[TiO(C2H3O2)2(H2O)2] species in an aqueous medium, distorted pentagonal bipyramidal, singlet, ligand bound by 4 carboxyl O; ligand, in any protonation state: acetate
functional: B3LYP-D4/C-PCM with no outer waters
shortest Ti–O bond distance to the ligand's carboxyl O: 2.127 angstrom
Ti–O(ligand carboxyl) bond length (max.): 2.142 angstrom
Ti–oxo bond length: 1.639 angstrom
minimum Ti–O(H2O) bond distance: 2.152 angstrom
maximum Ti–O distance to coordinated water: 2.372 angstrom